Simulation summary

Task: estimate the GGA-PBEsol result for a (111)-oriented diamond-cubic Ge surface (Fd-3m) (H-passivated thin film, t = 9.8 Å).
Answer: surface energy referenced to the bulk and molecular H2 0.287 J/m2

Q: What does PET-OMat-S (machine-learned potential) give for a (100)-oriented orthorhombic ordered Si0.5Ge0.5 surface (Iba2) (H-passivated thin film, t = 6.8 Å)?
A: The surface energy referenced to the bulk and molecular H2 is 0.111 J/m2.

Q: What does GGA-PBEsol give for the (001) surface of open-framework Si (Si24) (H-passivated thin film, t = 6.3 Å)?
A: The surface energy referenced to the bulk and molecular H2 is 0.097 J/m2.